## bare Ru(0001), surface Ru atom (bonded to 9 Ru, and to Mo of the adsorbate; level with the adsorbate-free surface's top heavy atom) beside the adsorbed product of the step MoCl5 → MoCl4* + Cl*, coverage 0.99 per nm²
r2SCAN+rVV10 results
remark: the product may have lower forms
shortest Ru-Ru bond distance: 2.62 Å
maximum Ru–Ru bond length: 2.74 Å
surface–adsorbate Ru–Mo bond length: 2.18 Å